Calculated properties

## B₂NP [R3m, #160], +1% (0001) biaxial strain
DFT (PBE) results
lowest ω_opt(Γ) (< 0 if imaginary): 300.6 cm⁻¹